Calculated properties

compound	space group	case	method	remark	result	experiment
Zn5S4Se	R3m	-	r2SCAN+D4	doubtful: it includes the strain energy of another functional's geometry	formation energy -1.0 eV/atom	-
HfNb2O6	P-3m1	-	MACE-MPA-0 (machine-learned potential)	-	formation energy -2.8 eV/atom	-
rock salt lead monotelluride	-	-	GW (G0W0 from PBE)	-	calculated smallest direct gap 1.063 eV	smallest direct gap = 0.32 eV (rocksalt, 300 K)
Cd1 O6 Sn2 Zn1	R3	(10-10) biaxial strain, ε = +3%	HSE06@PBE	-	calculated band gap 2.7 eV	-